LiTiNS [P4/nmm, no. 129], NM calculation by DFT-r2SCAN -> density 2.66 g/cm³, cohesive energy (E_coh) 5.05 eV atom⁻¹
RuIrInSn3 [R3m] by DFT-r2SCAN -> density 9.95 g/cm³, formation energy with respect to competing phases 87 meV per atom, cohesive energy (E_coh) 4.42 eV atom⁻¹, density of states at the Fermi level 0.70 per eV per atom
SrPb2 [Imma] by DFT-r2SCAN -> density 8.08 g/cm³, formation energy with respect to competing phases 58 meV per atom, cohesive energy (E_coh) 2.96 eV atom⁻¹, density of states at the Fermi level 0.39 per eV per atom
Pd3In [P63/mmc, no. 194] by DFT-r2SCAN -> density 11.25 g/cm³, formation energy with respect to competing phases 26 meV per atom, cohesive energy (E_coh) 4.15 eV atom⁻¹, density of states at the Fermi level 0.46 per eV per atom
Pt4Ag4Cd [I4/mmm, no. 139] by DFT-PBE -> density 14.48 g/cm³, formation energy with respect to competing phases 69 meV per atom, cohesive energy (E_coh) 3.70 eV atom⁻¹, density of states at the Fermi level 0.44 per eV per atom
KAu(SH)2 [C2, no. 5] by r²SCAN+rVV10 -> density 3.84 g/cm³, formation energy with respect to competing phases 19 meV per atom, cohesive energy (E_coh) 3.10 eV atom⁻¹
PaP2S6 [R-3, no. 148] by DFT-r2SCAN -> density 3.71 g/cm³, formation energy with respect to competing phases 152 meV per atom, cohesive energy (E_coh) 4.15 eV atom⁻¹
TiMoC2 [R-3m] by DFT-r2SCAN -> density 6.85 g/cm³, cohesive energy (E_coh) 6.91 eV atom⁻¹, density of states at the Fermi level 0.313 per eV per atom
Na3Al3(BO3)4 [I-43d, no. 220] by DFT-r2SCAN -> density 2.07 g/cm³, formation energy with respect to competing phases 32 meV per atom, cohesive energy (E_coh) 6.06 eV atom⁻¹
Ba2NF [R-3m, no. 166] by r²SCAN+rVV10 -> density 5.68 g/cm³, formation energy with respect to competing phases -17 meV per atom, cohesive energy (E_coh) 4.56 eV atom⁻¹
Be2BrF3 [Ima2, no. 46] by DFT-r2SCAN -> density 2.49 g/cm³, formation energy with respect to competing phases 13 meV per atom, cohesive energy (E_coh) 4.83 eV atom⁻¹
LaP3O9 [C2/m, no. 12] by DFT-r2SCAN -> density 3.39 g/cm³, formation energy with respect to competing phases 6 meV per atom, cohesive energy (E_coh) 5.77 eV atom⁻¹; vs experiment: LaP3O9 (amorphous): density = 3.26 g/cm³ (melt-quenched glass)
CsPd2H [Fd-3m, no. 227] by DFT-PBEsol -> density 8.03 g/cm³
MgZnB2O5 [P-1, no. 2] by DFT-r2SCAN -> density 3.70 g/cm³, formation energy with respect to competing phases 23 meV per atom, cohesive energy (E_coh) 5.81 eV atom⁻¹
La4AsO4I [Cmmm, no. 65] by r²SCAN+rVV10 -> density 6.33 g/cm³, cohesive energy (E_coh) 6.44 eV atom⁻¹
CaZr3P4 [R-3m, no. 166] by DFT-r2SCAN -> density 4.59 g/cm³, cohesive energy (E_coh) 5.60 eV atom⁻¹, density of states at the Fermi level 0.29 per eV per atom
Zn2PoO3Cl2 [Pna21, no. 33] by r²SCAN+rVV10 -> density 5.46 g/cm³, cohesive energy (E_coh) 3.46 eV atom⁻¹
Rb3LuGe3O9 [P63/mmc, no. 194] by DFT-r2SCAN -> density 4.35 g/cm³, cohesive energy (E_coh) 4.94 eV atom⁻¹
Zn2SeCl2 [I-4m2] by r²SCAN+D4 -> density 3.94 g/cm³, formation energy with respect to competing phases 26 meV per atom
TiTaRu2 [Fm-3m] by DFT-r2SCAN -> density 11.87 g/cm³, formation energy with respect to competing phases 29 meV per atom, cohesive energy (E_coh) 6.92 eV atom⁻¹, density of states at the Fermi level 0.78 per eV per atom
fresnoite (Ba2TiSi2O8) by DFT-r2SCAN -> density 4.41 g/cm³, formation energy with respect to competing phases -19 meV per atom, cohesive energy (E_coh) 6.43 eV atom⁻¹; vs experiment: density = 4.45 g/cm³ (fresnoite, single crystal, calculated from X-ray cell, X-ray density)
Sc8B2C3 [R-3m] by DFT-r2SCAN -> density 3.23 g/cm³, formation energy with respect to competing phases 34 meV per atom, cohesive energy (E_coh) 5.76 eV atom⁻¹, density of states at the Fermi level 0.53 per eV per atom
YMgNi [Cmcm] by DFT-r2SCAN -> density 4.48 g/cm³, formation energy with respect to competing phases -12 meV per atom, cohesive energy (E_coh) 3.78 eV atom⁻¹, density of states at the Fermi level 0.63 per eV per atom
La2TeI2 [R-3m, no. 166] by r²SCAN+D4 -> density 5.58 g/cm³, formation energy with respect to competing phases -8 meV per atom, density of states at the Fermi level 0.51 per eV per atom